Computed values

formula & case & theory & remark & result \\
\hline
wurtzite AlN & antisite nitrogen on the aluminum sublattice, charge -3, spin 1/2, about C1 symmetry, nucleus: N with 1 N at 1.34 Å and 2 Al at 1.79 to 1.97 Å, part of the defect and with the most spin & PBEsol on HSE06 geometries & - & ¹⁴N isotropic hyperfine coupling constant 15.5 MHz; ¹⁴N anisotropic hyperfine constant b (A∥ = a + 2b) 20.9 MHz; e²Qq/h (¹⁴N) -4.20 MHz; net spin within the atom's Voronoi cell 0.404 electrons \\
amorphous Al$_3$O$_3$N network & one H2 molecule, lowest-energy interstitial site of one cell, centre 2.11 Å from the nearest pristine host atom, shortest contact with the host H···Al 2.10 Å & r2SCAN+rVV10 & not checked against measurements; a learned potential made the glass; for the intact gas, which may also react with the glass & dissolution energy (referenced to the free gas, negative if favorable) 0.33 eV; zero-point correction to the dissolution energy 0.17 eV \\
a-Al$_2$O$_3$ surface, no adsorbates & reaction Al* + 3 HCl(g) + NH3(g) → Al vacancy holding 3 H + AlCl3(NH3)(g) at a top Al atom (originally bonded to 3 O), 1.11 nm² slab cell & ωB97M-V//r2SCAN+rVV10 & not checked against measurements; one patch of a glass that a learned potential made & ΔE$_{overall}$ per atom removed -3.63 eV \\
B3 AlAs & interstitial lithium, using elemental reference phases for the atomic chemical potentials & HSE06 & a lower state may be missing; not checked against measurements & formation energy for E$_F$ in the middle of the band gap -0.47 eV; lowest-formation-energy charge state at midgap 1 e; formation energy at the VBM for charge state +1 -1.52 eV \\